Relaxed structures from a DFT study of interstitial F at the intrinsic stacking fault on (111) in Au (Fm-3m)

They can include metastable forms, forms that only their symmetry keeps from distorting, and reference structures, such as a clean host or a free molecule. Many lattices were held, and may come from another functional. Learned potentials proposed many of the starting structures, and made any amorphous part.

A periodic cell with the fault and a point defect at one site (132 Au and 1 F atoms), relaxed in r2SCAN:
133
Lattice="8.7537 -5.054 0 0 10.108 0 0 0 26.2549" pbc="T T T"
Au 1.458 -0.842 2.348
Au 4.376 -0.842 2.349
Au 7.294 -0.843 2.349
Au 0 1.684 2.348
Au 5.837 1.684 2.349
Au 1.459 4.211 2.349
Au 4.377 4.212 2.349
Au 7.295 4.212 2.348
Au 2.917 6.738 2.349
Au 5.834 -3.369 2.352
Au 2.919 1.685 2.352
Au 0 6.737 2.352
Au 7.295 -4.212 4.719
Au 2.918 -1.685 4.717
Au 5.835 -1.682 4.723
Au 1.459 0.842 4.719
Au 4.38 0.841 4.723
Au 7.292 0.839 4.723
Au 0 3.369 4.717
Au 2.919 3.372 4.723
Au 5.836 3.369 4.717
Au 1.461 5.893 4.723
Au 4.373 5.895 4.723
Au 0 8.423 4.719
Au 4.357 -2.516 7.085
Au 7.296 -2.527 7.086
Au 0 0 7.096
Au 2.918 -0.002 7.086
Au 5.836 0 7.111
Au 1.458 2.527 7.086
Au 4.396 2.538 7.085
Au 7.294 2.527 7.086
Au 0 5.031 7.085
Au 2.918 5.054 7.111
Au 5.836 5.052 7.086
Au 1.46 7.581 7.086
Au 5.765 -3.329 9.391
Au 2.988 1.725 9.391
Au 0 6.657 9.391
Au 7.287 -0.875 9.492
Au 1.454 -0.84 9.471
Au 4.353 -0.82 9.492
Au 0 1.679 9.471
Au 5.867 1.694 9.492
Au 1.466 4.179 9.492
Au 4.401 4.234 9.492
Au 7.299 4.214 9.471
Au 2.887 6.748 9.492
Au 7.075 -4.085 11.692
Au 1.679 0.969 11.692
Au 0 8.169 11.692
Au 2.852 -1.647 11.92
Au 5.77 -1.641 11.89
Au 7.289 0.763 11.89
Au 4.447 0.877 11.89
Au 0 3.293 11.92
Au 2.983 3.413 11.89
Au 5.902 3.407 11.92
Au 1.464 5.817 11.89
Au 4.306 5.931 11.89
F 0 0 13.131
Au 5.905 -3.41 14.289
Au 4.455 -0.882 14.321
Au 7.29 -0.755 14.321
Au 2.848 1.644 14.289
Au 5.762 1.636 14.321
Au 4.298 4.172 14.321
Au 1.464 4.299 14.321
Au 2.991 6.69 14.321
Au 0 6.819 14.289
Au 1.694 -0.978 14.519
Au 0 1.956 14.519
Au 7.06 4.076 14.519
Au 7.3 -4.215 16.737
Au 5.869 -1.696 16.72
Au 1.453 0.839 16.737
Au 4.351 0.818 16.72
Au 7.287 0.876 16.72
Au 2.884 3.358 16.72
Au 1.466 5.93 16.72
Au 4.403 5.872 16.72
Au 0 8.43 16.737
Au 2.991 -1.727 16.824
Au 5.763 3.327 16.824
Au 0 3.453 16.824
Au 4.397 -2.539 19.129
Au 7.294 -2.529 19.127
Au 0 0 19.113
Au 2.917 0.001 19.127
Au 5.836 0 19.1
Au 1.46 2.525 19.127
Au 4.357 2.515 19.129
Au 7.296 2.526 19.127
Au 0 5.077 19.129
Au 2.918 5.054 19.1
Au 5.836 5.055 19.127
Au 1.457 7.58 19.127
Au 5.836 -3.37 21.496
Au 1.458 -0.842 21.492
Au 4.38 -0.842 21.489
Au 7.292 -0.84 21.489
Au 0 1.684 21.492
Au 2.918 1.684 21.496
Au 5.835 1.681 21.489
Au 1.461 4.214 21.489
Au 4.373 4.212 21.489
Au 7.295 4.212 21.492
Au 0 6.738 21.496
Au 2.919 6.735 21.489
Au 7.295 -4.212 23.864
Au 2.919 -1.686 23.86
Au 5.837 -1.685 23.863
Au 1.458 0.842 23.864
Au 4.376 0.841 23.863
Au 7.294 0.843 23.863
Au 0 3.37 23.86
Au 2.917 3.369 23.863
Au 5.835 3.368 23.86
Au 1.459 5.897 23.863
Au 4.377 5.895 23.863
Au 0 8.424 23.864
Au 4.377 -2.527 26.233
Au 7.294 -2.526 26.234
Au 0 0 26.233
Au 2.919 0 26.234
Au 5.836 0 26.234
Au 1.459 2.528 26.234
Au 4.377 2.527 26.233
Au 7.294 2.526 26.234
Au 0 5.054 26.233
Au 2.918 5.054 26.234
Au 5.835 5.054 26.234
Au 1.459 7.58 26.234

A periodic cell with the fault and a point defect at one site (132 Au and 1 F atoms), relaxed in r2SCAN:
133
Lattice="8.7537 -5.054 0 0 10.108 0 0 0 26.2549" pbc="T T T"
Au 4.379 -0.845 2.348
Au 0 1.684 2.345
Au 2.917 1.684 2.345
Au 1.459 4.213 2.348
Au 7.292 4.209 2.348
Au 1.459 9.265 2.345
Au 7.293 -0.841 2.352
Au 5.838 1.683 2.352
Au 8.752 1.681 2.352
Au 4.378 4.213 2.352
Au 2.919 6.735 2.352
Au 5.833 6.737 2.352
Au 7.29 -4.21 4.715
Au 5.827 -1.681 4.723
Au 8.748 -1.683 4.715
Au 1.459 0.841 4.709
Au 4.381 0.844 4.715
Au 7.294 0.841 4.736
Au 2.922 3.371 4.715
Au 5.844 3.373 4.723
Au 1.459 5.885 4.723
Au 4.376 5.895 4.736
Au 0 8.417 4.715
Au 2.917 8.417 4.715
Au 7.27 -2.514 7.075
Au 2.92 -0.003 7.069
Au 5.827 0.006 7.105
Au 8.752 -0.012 7.105
Au 1.459 2.529 7.069
Au 4.4 2.54 7.075
Au 7.304 2.53 7.105
Au 2.919 5.042 7.105
Au 5.844 5.06 7.105
Au 8.75 5.051 7.069
Au 1.459 7.552 7.075
Au 4.366 7.584 7.105
Au 8.689 -3.333 9.384
Au 2.982 1.721 9.384
Au 1.459 9.19 9.384
Au 4.361 -0.834 9.486
Au 7.276 -0.832 9.483
Au 5.855 1.694 9.483
Au 8.753 1.662 9.483
Au 1.459 4.192 9.486
Au 4.395 4.222 9.483
Au 7.31 4.22 9.486
Au 2.918 6.716 9.483
Au 5.816 6.748 9.483
Au 1.459 0.841 11.5
Au 7.306 -4.209 11.879
Au 2.908 -1.677 11.879
Au 5.818 -1.676 11.866
Au 4.364 0.845 11.879
Au 7.294 0.841 11.854
Au 0.003 3.356 11.879
Au 2.914 3.356 11.879
Au 5.853 3.378 11.866
Au 1.459 5.875 11.866
Au 4.376 5.895 11.854
Au 0.009 8.431 11.879
F 1.459 0.841 13.849
Au 5.638 -3.248 14.312
Au 4.249 -0.77 14.316
Au 7.089 -0.734 14.312
Au 6.033 1.806 14.312
Au 1.459 4.063 14.316
Au 4.582 4.32 14.312
Au 7.422 4.284 14.316
Au 0.007 6.505 14.312
Au 2.91 6.505 14.312
Au 8.313 -3.116 14.356
Au 3.358 1.938 14.356
Au 1.459 8.756 14.356
Au 5.829 -1.682 16.749
Au 5.842 3.372 16.749
Au 1.459 5.887 16.749
Au 2.923 -1.674 16.753
Au 1.459 0.841 16.789
Au 4.369 0.831 16.753
Au 7.294 0.841 16.764
Au 0.012 3.367 16.753
Au 2.905 3.367 16.753
Au 8.748 3.38 16.753
Au 4.376 5.895 16.764
Au 7.302 5.885 16.753
Au 7.29 -2.526 19.117
Au 2.923 -0.005 19.147
Au 5.835 0.001 19.123
Au 8.752 -0.002 19.123
Au 1.459 2.533 19.147
Au 4.38 2.528 19.117
Au 7.296 2.525 19.123
Au 8.747 5.049 19.147
Au 2.919 5.052 19.123
Au 5.835 5.055 19.123
Au 1.459 7.575 19.117
Au 4.375 7.579 19.123
Au 5.836 -3.37 21.493
Au 8.752 -3.37 21.499
Au 4.381 -0.846 21.499
Au 7.294 -0.844 21.493
Au 2.918 1.684 21.499
Au 5.835 1.684 21.493
Au 1.459 4.216 21.499
Au 4.377 4.21 21.493
Au 7.29 4.208 21.499
Au 0 6.738 21.493
Au 2.917 6.738 21.493
Au 1.459 9.263 21.499
Au 5.836 -1.686 23.867
Au 8.752 -1.685 23.864
Au 1.459 0.841 23.869
Au 4.378 0.842 23.864
Au 7.294 0.841 23.863
Au 2.919 3.369 23.864
Au 5.835 3.368 23.867
Au 1.459 5.896 23.867
Au 4.376 5.895 23.863
Au 7.293 5.896 23.864
Au -0.001 8.421 23.864
Au 2.918 8.421 23.864
Au 7.291 -2.526 26.238
Au 2.918 -0.002 26.234
Au 5.834 0.002 26.235
Au 8.751 -0.003 26.235
Au 1.459 2.527 26.234
Au 4.379 2.528 26.238
Au 7.297 2.525 26.235
Au 2.92 5.051 26.235
Au 5.836 5.056 26.235
Au 8.752 5.052 26.234
Au 1.459 7.576 26.238
Au 4.373 7.579 26.235

A periodic cell with the fault and a point defect at one site (132 Au and 1 F atoms), relaxed in r2SCAN:
133
Lattice="8.7537 -5.054 0 0 10.108 0 0 0 26.2549" pbc="T T T"
Au 5.836 -3.369 2.364
Au 8.752 -3.37 2.365
Au 4.378 -0.844 2.365
Au 7.292 -0.841 2.362
Au 2.918 1.685 2.36
Au 5.837 1.684 2.364
Au 1.458 4.213 2.365
Au 4.377 4.213 2.364
Au 7.297 4.213 2.363
Au 0 6.739 2.364
Au 2.918 6.736 2.362
Au 1.458 9.264 2.365
Au 7.295 -4.211 4.733
Au 5.835 -1.685 4.733
Au 8.751 -1.684 4.73
Au 1.46 0.843 4.73
Au 4.374 0.843 4.73
Au 7.294 0.843 4.733
Au 2.917 3.367 4.73
Au 5.837 3.37 4.73
Au 1.458 5.896 4.733
Au 4.377 5.895 4.733
Au 0 8.423 4.733
Au 2.917 8.42 4.73
Au 7.289 -2.523 7.104
Au 2.917 -0.004 7.095
Au 5.837 -0.002 7.099
Au 8.746 0.002 7.103
Au 1.455 2.528 7.095
Au 4.378 2.528 7.095
Au 7.299 2.532 7.103
Au 2.917 5.056 7.099
Au 5.842 5.055 7.103
Au 8.751 5.053 7.101
Au 1.46 7.575 7.104
Au 4.375 7.573 7.103
Au 2.916 1.684 9.449
Au 5.836 -3.37 9.481
Au 8.734 -3.359 9.457
Au 4.377 -0.867 9.454
Au 7.29 -0.84 9.492
Au 5.855 1.696 9.454
Au 8.753 1.685 9.481
Au 1.437 4.224 9.454
Au 4.396 4.223 9.454
Au 7.298 4.213 9.492
Au 2.917 6.734 9.492
Au 1.458 9.243 9.457
Au 4.459 0.792 11.749
Au 2.916 3.466 11.749
Au 1.377 0.795 11.758
Au 2.918 -1.657 11.893
Au 5.865 -1.699 11.88
Au 7.32 0.825 11.88
Au 0.024 3.355 11.893
Au 5.809 3.354 11.893
Au 8.724 3.356 11.88
Au 1.461 5.929 11.88
Au 4.374 5.927 11.88
Au 7.268 5.878 11.88
Au 2.93 1.692 13.818
Au 5.839 -3.367 14.246
Au 0.004 6.74 14.246
Au 7.327 -0.859 14.285
Au 1.46 -0.813 14.306
Au 4.384 -0.815 14.305
Au 0.025 1.671 14.306
Au 5.823 1.671 14.306
Au 1.487 4.204 14.305
Au 4.359 4.208 14.306
Au 7.272 4.199 14.284
Au 2.92 6.774 14.285
F 2.914 1.682 16.072
Au 5.966 -1.765 16.687
Au 2.919 -1.585 16.711
Au 7.434 0.77 16.687
Au 0.087 3.32 16.711
Au 5.754 3.322 16.711
Au 8.625 3.285 16.686
Au 7.157 5.827 16.686
Au 1.454 6.049 16.687
Au 4.383 6.053 16.687
Au 1.096 0.633 16.888
Au 4.739 0.638 16.88
Au 2.922 3.785 16.88
Au 7.332 -2.562 19.107
Au 4.39 -2.478 19.108
Au 2.919 0.019 19.106
Au 1.476 2.519 19.106
Au 4.362 2.518 19.106
Au 7.26 2.492 19.107
Au 0.049 5.041 19.108
Au 5.788 5.041 19.107
Au 1.447 7.631 19.107
Au 5.924 -0.051 19.241
Au 8.664 5.002 19.246
Au 2.918 5.156 19.241
Au 5.837 -3.369 21.481
Au 7.325 -0.859 21.532
Au 1.461 -0.842 21.521
Au 4.376 -0.842 21.52
Au 0.002 1.687 21.521
Au 2.918 1.685 21.485
Au 5.835 1.686 21.52
Au 1.459 4.211 21.52
Au 4.377 4.211 21.52
Au 7.265 4.194 21.535
Au 0.001 6.739 21.481
Au 2.919 6.773 21.532
Au 7.291 -4.208 23.88
Au 2.919 -1.682 23.889
Au 5.836 -1.69 23.88
Au 1.463 0.845 23.878
Au 4.374 0.844 23.877
Au 7.299 0.846 23.88
Au 0.002 3.369 23.889
Au 2.918 3.366 23.877
Au 5.833 3.368 23.89
Au 1.455 5.899 23.88
Au 4.382 5.899 23.88
Au 0.001 8.418 23.88
Au -0.001 0 26.244
Au 5.837 0 26.244
Au 2.918 5.055 26.244
Au 4.378 -2.525 26.252
Au 7.296 -2.528 26.252
Au 2.918 0.001 26.251
Au 1.46 2.527 26.251
Au 4.376 2.526 26.251
Au 7.294 2.526 26.252
Au 0.002 5.054 26.252
Au 5.834 5.054 26.252
Au 1.458 7.583 26.252

A periodic cell with the fault and a point defect at one site (132 Au and 1 F atoms), relaxed in r2SCAN:
133
Lattice="8.7537 -5.054 0 0 10.108 0 0 0 26.2549" pbc="T T T"
Au 4.392 -2.534 0
Au 7.298 -2.52 0.007
Au 0.001 0.001 0.012
Au 2.923 -0.003 0.007
Au 1.457 2.534 0.007
Au 4.363 2.52 0
Au 7.289 2.528 0.007
Au 0.001 5.072 0
Au 5.833 5.051 0.007
Au 1.466 7.582 0.007
Au 5.837 -3.368 2.372
Au 1.46 -0.841 2.378
Au 4.381 -0.841 2.366
Au 7.294 -0.838 2.366
Au 0.001 1.687 2.378
Au 2.918 1.686 2.372
Au 5.835 1.683 2.366
Au 1.461 4.216 2.366
Au 4.374 4.213 2.366
Au 7.295 4.213 2.378
Au 0.001 6.741 2.372
Au 2.92 6.737 2.366
Au 7.297 -4.211 4.746
Au 2.922 -1.685 4.737
Au 5.84 -1.684 4.738
Au 1.459 0.843 4.746
Au 4.375 0.841 4.738
Au 7.294 0.847 4.738
Au 0.001 3.375 4.737
Au 2.915 3.37 4.738
Au 5.833 3.369 4.737
Au 1.461 5.901 4.738
Au 4.38 5.895 4.738
Au 0.001 8.426 4.746
Au 4.38 -2.527 7.107
Au 7.298 -2.524 7.112
Au 0.001 0.001 7.119
Au 2.919 -0.001 7.112
Au 5.837 0.001 7.104
Au 1.458 2.53 7.112
Au 4.375 2.527 7.107
Au 7.293 2.53 7.112
Au 0.001 5.058 7.107
Au 2.919 5.055 7.104
Au 5.837 5.053 7.112
Au 1.462 7.584 7.112
Au 5.844 -3.372 9.477
Au 1.46 -0.841 9.493
Au 4.376 -0.844 9.473
Au 7.299 -0.841 9.473
Au 0.001 1.686 9.493
Au 2.911 1.682 9.477
Au 5.835 1.689 9.473
Au 1.456 4.213 9.473
Au 4.379 4.21 9.473
Au 7.295 4.213 9.493
Au 0.001 6.749 9.477
Au 2.92 6.743 9.473
Au 5.837 -1.672 11.839
Au 4.387 0.838 11.839
Au 7.285 0.839 11.839
Au 2.918 3.382 11.839
Au 1.47 5.893 11.839
Au 4.368 5.891 11.839
Au 7.302 -4.214 11.875
Au 2.924 -1.687 11.879
Au 1.453 0.84 11.875
Au 0.001 3.378 11.879
Au 5.831 3.367 11.879
Au 0.001 8.433 11.875
Au 5.756 -3.321 14.157
Au 2.999 1.733 14.157
Au 0.001 6.647 14.157
Au 7.283 -0.885 14.281
Au 1.443 -0.831 14.295
Au 4.345 -0.808 14.281
Au 0.001 1.666 14.295
Au 5.881 1.698 14.281
Au 1.472 4.169 14.281
Au 4.41 4.246 14.281
Au 7.313 4.223 14.295
Au 2.874 6.752 14.281
Au 6.933 -4.001 16.529
Au 1.822 1.053 16.529
Au 0.001 8.006 16.529
Au 2.832 -1.633 16.698
Au 5.702 -1.6 16.707
Au 7.29 0.686 16.707
Au 4.517 0.918 16.707
Au 0.001 3.271 16.698
Au 5.923 3.421 16.698
Au 3.053 3.454 16.707
Au 1.465 5.74 16.707
Au 4.238 5.972 16.707
F 0.001 0.001 17.336
Au 7.296 -2.552 19.087
Au 4.351 -2.51 19.105
Au 2.896 0.014 19.087
Au 5.837 0.001 19.135
Au 1.459 2.502 19.087
Au 4.404 2.544 19.105
Au 7.318 2.542 19.087
Au 0.001 5.025 19.105
Au 2.919 5.055 19.135
Au 5.859 5.068 19.087
Au 1.437 7.596 19.087
Au 0.001 0.001 19.589
Au 5.854 -3.378 21.472
Au 4.403 -0.854 21.488
Au 7.295 -0.812 21.488
Au 2.901 1.676 21.472
Au 5.812 1.671 21.488
Au 1.461 4.242 21.488
Au 4.353 4.2 21.488
Au 2.943 6.725 21.488
Au 0.001 6.76 21.472
Au 1.552 -0.894 21.623
Au 0.001 1.792 21.623
Au 7.204 4.16 21.623
Au 7.291 -4.207 23.91
Au 2.957 -1.705 23.912
Au 5.854 -1.689 23.866
Au 1.465 0.847 23.91
Au 4.364 0.831 23.866
Au 7.292 0.862 23.866
Au 5.799 3.349 23.912
Au 0.001 3.415 23.912
Au 2.901 3.365 23.866
Au 1.464 5.916 23.866
Au 4.391 5.885 23.866
Au 0.001 8.419 23.91
Au 5.837 0.001 26.235
Au 2.919 5.055 26.235

A periodic cell with the fault and a point defect at one site (132 Au and 1 F atoms), relaxed in r2SCAN:
133
Lattice="8.7537 -5.054 0 0 10.108 0 0 0 26.2549" pbc="T T T"
F 0.008 0.004 1.711
Au 5.916 -3.416 2.366
Au 4.509 -0.909 2.352
Au 7.287 -0.691 2.351
Au 2.834 1.636 2.367
Au 5.71 1.606 2.352
Au 4.246 4.141 2.352
Au 1.467 4.359 2.352
Au 3.045 6.656 2.351
Au 0 6.831 2.366
Au 6.945 4.009 2.546
Au 8.75 -2.959 2.558
Au 1.812 9.056 2.558
Au 5.887 -1.698 4.77
Au 1.445 0.834 4.77
Au 4.342 0.807 4.77
Au 7.283 0.892 4.771
Au 2.87 3.356 4.77
Au 1.473 5.947 4.77
Au 4.414 5.861 4.771
Au 7.309 5.887 4.769
Au -0.001 8.44 4.769
Au 3.013 -1.737 4.906
Au 5.748 3.318 4.899
Au 0.002 3.477 4.906
Au 0.001 0 7.147
Au 5.837 0 7.145
Au 2.918 5.054 7.145
Au 4.408 -2.545 7.196
Au 7.296 -2.529 7.181
Au 2.918 0.001 7.182
Au 1.46 2.526 7.182
Au 4.349 2.511 7.192
Au 7.296 2.529 7.18
Au 0.001 5.09 7.196
Au 5.838 5.054 7.18
Au 1.458 7.583 7.181
Au 5.839 -3.372 9.549
Au 1.457 -0.841 9.538
Au 4.382 -0.84 9.541
Au 7.29 -0.841 9.541
Au 0.001 1.681 9.538
Au 2.917 1.683 9.548
Au 5.836 1.679 9.54
Au 1.464 4.214 9.541
Au 4.373 4.214 9.54
Au 7.298 4.213 9.538
Au 0 6.742 9.549
Au 2.918 6.733 9.541
Au 7.296 -4.213 11.92
Au 2.921 -1.687 11.915
Au 5.838 -1.686 11.922
Au 1.458 0.841 11.92
Au 4.375 0.841 11.922
Au 7.294 0.844 11.922
Au 0 3.373 11.915
Au 2.916 3.368 11.922
Au 5.832 3.367 11.914
Au 1.459 5.898 11.922
Au 4.378 5.894 11.922
Au 0 8.424 11.92
Au 5.834 -3.367 14.315
Au 1.46 -0.842 14.308
Au 4.377 -0.841 14.312
Au 7.296 -0.843 14.312
Au 0.001 1.685 14.308
Au 2.922 1.687 14.316
Au 5.838 1.685 14.312
Au 1.46 4.211 14.312
Au 4.379 4.212 14.312
Au 7.296 4.212 14.307
Au 0.001 6.736 14.315
Au 2.918 6.739 14.312
Au 7.294 -4.212 16.683
Au 2.918 -1.685 16.688
Au 5.835 -1.682 16.693
Au 1.46 0.842 16.684
Au 4.381 0.842 16.693
Au 7.293 0.839 16.693
Au 0 3.369 16.688
Au 2.92 3.372 16.693
Au 5.836 3.369 16.687
Au 1.461 5.893 16.693
Au 4.374 5.896 16.693
Au 0 8.422 16.683
Au 0 10.107 19.046
Au 4.362 -2.519 19.058
Au 7.288 -2.526 19.051
Au 2.923 0.004 19.051
Au 5.835 -0.001 19.077
Au 1.465 2.528 19.051
Au 4.39 2.534 19.059
Au 7.295 2.519 19.05
Au 0 5.037 19.058
Au 2.917 5.054 19.077
Au 5.83 5.058 19.05
Au 1.457 7.574 19.051
Au 7.29 -0.86 21.449
Au 4.363 -0.832 21.449
Au 8.752 1.639 21.399
Au -0.001 1.691 21.401
Au 2.954 1.705 21.402
Au 5.85 1.688 21.449
Au 1.461 4.194 21.449
Au 4.387 4.222 21.449
Au 7.286 4.206 21.399
Au 2.9 6.743 21.449
Au 5.795 6.76 21.399
Au 1.465 9.261 21.401
Au 1.547 0.893 23.691
Au 8.751 3.261 23.684
Au 7.2 5.948 23.684
Au 5.812 -1.672 23.828
Au 8.751 -1.703 23.843
Au 7.29 0.815 23.828
Au 4.397 0.851 23.828
Au 2.936 3.382 23.828
Au 5.847 3.376 23.843
Au 1.458 5.869 23.828
Au 4.351 5.906 23.828
Au 2.901 8.43 23.843
Au 8.742 5.047 25.717
Au 7.316 -2.544 26.231
Au 2.887 -0.016 26.233
Au 5.833 -0.001 26.179
Au 8.753 0.029 26.212
Au 1.43 2.508 26.233
Au 4.344 2.508 26.212
Au 7.292 2.551 26.231
Au 5.855 5.038 26.231
Au 2.916 5.052 26.179
Au 1.456 7.607 26.231
Au 4.401 7.565 26.212

A periodic cell with the fault and a point defect at one site (132 Au and 1 F atoms), relaxed in r2SCAN:
133
Lattice="8.7537 -5.054 0 0 10.108 0 0 0 26.2549" pbc="T T T"
Au 2.911 -0.245 0.194
Au 1.244 2.643 0.194
Au 4.597 2.654 0.209
Au 2.918 1.684 2.348
Au 5.836 -3.368 2.408
Au 7.309 -0.851 2.387
Au 7.28 4.203 2.387
Au 0.001 6.737 2.408
Au 2.918 6.755 2.387
Au 8.719 -3.402 2.459
Au 4.421 -0.854 2.455
Au 5.874 1.65 2.463
Au 1.471 4.256 2.455
Au 4.366 4.261 2.463
Au 1.413 9.252 2.459
Au 5.846 -1.685 4.793
Au 8.752 -1.683 4.79
Au 1.468 0.847 4.788
Au 4.367 0.847 4.788
Au 7.303 0.834 4.796
Au 2.918 3.358 4.788
Au 5.839 3.371 4.792
Au 8.744 3.367 4.795
Au 1.464 5.905 4.793
Au 4.373 5.907 4.796
Au 7.288 5.888 4.795
Au 2.918 8.421 4.79
Au 4.377 -2.526 7.158
Au 7.295 -2.527 7.158
Au 0.001 0 7.159
Au 2.918 0.002 7.159
Au 5.835 0 7.16
Au 1.46 2.526 7.159
Au 4.375 2.526 7.158
Au 7.294 2.527 7.159
Au 0.001 5.053 7.158
Au 2.918 5.053 7.16
Au 5.836 5.054 7.159
Au 1.46 7.581 7.158
Au 5.836 -3.369 9.526
Au 8.752 -3.369 9.525
Au 4.377 -0.844 9.525
Au 7.296 -0.843 9.526
Au 2.918 1.684 9.528
Au 5.837 1.685 9.525
Au 1.458 4.212 9.525
Au 4.378 4.212 9.525
Au 7.294 4.211 9.527
Au 0 6.738 9.526
Au 2.918 6.739 9.526
Au 1.459 9.264 9.525
Au 7.296 -4.21 11.903
Au 2.918 -1.684 11.906
Au 5.833 -1.685 11.903
Au 1.458 0.842 11.903
Au 4.377 0.842 11.903
Au 7.293 0.844 11.902
Au 0 3.369 11.906
Au 2.918 3.37 11.903
Au 5.835 3.369 11.906
Au 1.458 5.894 11.903
Au 4.378 5.894 11.902
Au 0.002 8.423 11.903
Au 5.838 -3.369 14.295
Au 1.459 -0.843 14.298
Au 4.38 -0.843 14.297
Au 7.295 -0.841 14.293
Au 0 1.685 14.298
Au 2.919 1.685 14.29
Au 5.839 1.685 14.297
Au 1.46 4.214 14.297
Au 4.379 4.214 14.297
Au 7.298 4.213 14.294
Au 0.001 6.74 14.295
Au 2.919 6.738 14.293
Au 7.298 -4.211 16.674
Au 2.919 -1.683 16.673
Au 5.838 -1.683 16.673
Au 1.463 0.844 16.674
Au 4.376 0.844 16.673
Au 7.295 0.843 16.673
Au 0.002 3.37 16.673
Au 2.919 3.367 16.673
Au 5.837 3.37 16.672
Au 1.461 5.897 16.673
Au 4.378 5.896 16.673
Au 0.002 8.425 16.674
Au 7.291 -2.518 19.038
Au 0 0 19.043
Au 2.919 0.012 19.044
Au 5.84 -0.001 19.04
Au 8.744 0.003 19.035
Au 1.47 2.522 19.044
Au 4.368 2.522 19.043
Au 7.303 2.536 19.036
Au 2.92 5.058 19.04
Au 5.848 5.056 19.036
Au 1.465 7.573 19.038
Au 4.375 7.571 19.035
Au 5.839 -3.37 21.421
Au 8.723 -3.336 21.377
Au 4.367 -0.891 21.369
Au 7.282 -0.833 21.443
Au 5.872 1.72 21.372
Au 1.412 4.227 21.369
Au 4.425 4.225 21.372
Au 7.311 4.221 21.443
Au 0.001 6.741 21.421
Au 2.919 6.723 21.443
Au 1.473 9.222 21.377
Au 2.918 1.685 21.49
Au 1.24 0.716 23.645
Au 4.602 0.707 23.629
Au 2.914 3.631 23.629
Au 5.899 -1.731 23.837
Au 7.364 0.813 23.838
Au 8.693 3.327 23.837
Au 7.227 5.865 23.837
Au 1.45 5.974 23.837
Au 4.386 5.971 23.838
Au 2.919 -1.604 23.861
Au 0.071 3.329 23.861
Au 5.763 3.327 23.862
F 2.939 1.697 25.03
Au 7.229 -2.499 26.249
Au 0.064 0.037 26.228
Au 5.767 0.04 26.226
Au 8.7 0.039 26.248
Au 7.361 2.552 26.247
Au 2.918 4.974 26.226
Au 5.891 5.098 26.247
Au 1.451 7.51 26.249
Au 4.384 7.515 26.248
